Calculated properties

Q: What does r2SCAN+U+rVV10 give for Zn₃Mn₂F₁₂ in C2/m (remark: the magnetic order is undecided)?
A: The maximum magnetic moment on an individual atom is 3.28 μ_B, the saturation magnetic polarisation Js is 0.46 T and the lowest energy among non-FM spin configurations, referenced to FM is 0.0 meV per magnetic atom.

Q: What does HSE06 hybrid DFT give for BaBiO₂I in Cmcm?
A: The E_f is -1.88 eV per atom.

Task: estimate the r2SCAN meta-GGA result for MgV₂O₄ in I4₁/amd.
Answer: E_f -2.76 eV per atom

Q: What does r2SCAN+U give for Rb4LiFe2O8 in Pmn21?
A: The calculated density is 3.76 g/cm^3 and the energy above the lowest-energy combination of other phases is 64 meV atom⁻¹.

Task: estimate the r2SCAN+U result for CoSi2O5 in Cccm.
Answer: calculated density 2.77 g/cm^3

Task: estimate the GGA-PBE result for Cu₂BeSiS₄ in Pmn2₁.
Answer: volume 16.9 A^3/atom

Task: estimate the r2SCAN meta-GGA result for Fe₃Rh in Fm-3m.
Answer: E_f -0.14 eV per atom

Q: What does RPBE against the same mixture give for Ir3Si in I4/mcm (compare: mixture)?
A: The RPBE energy relative to the mixture of competing phases is 16 meV atom⁻¹.